DFT results

With DFT (r2SCAN), we obtain for the (100) Pd3Co surface (space group I4/mmm) (7.6 Å film) (remark: doubtful: it includes the strain energy of another functional's geometry) a surface energy of 1.59 J/m². With hybrid DFT (HSE06), we obtain for the (110) AlIrTcTa surface (space group F-43m) (13.1 Å film) (remark: doubtful: it includes the strain energy of another functional's geometry) a surface energy of 3.16 J/m². Calculations on the (001) Co4Cr surface (space group I4/m) (6.9 Å film) with MEAM (force field) yield a surface energy of 1.98 J/m². Calculations on the (100) PdYAs2 surface (space group P4/nmm) (12.0 Å film) with DFT (r2SCAN) (remark: doubtful: the cells may differ in a second way, such as a distortion that only some of them made, so their differences needn't come from the stated change) yield a surface energy of 1.04 J/m². With WC, we obtain for the (10-11) Au3Pd3Mg surface (space group P63/m) (7.6 Å film) (remark: doubtful: it includes the strain energy of another functional's geometry) a surface energy of 1.77 J/m². Calculations on the (11-20) RuTaGe surface (space group P-6m2) (4.3 Å film) with GAM yield a surface energy of 2.31 J/m². With DFT (r2SCAN), we obtain for the (100) ZnCaBaP2 surface (space group Cmc21) (8.3 Å film) a surface energy of 0.92 J/m². With hybrid DFT (HSE06), we obtain for the (111) Rh3Pu surface (space group Pm-3m) (4.5 Å film) (remark: doubtful: it includes the strain energy of another functional's geometry) a surface energy of 1.38 J/m².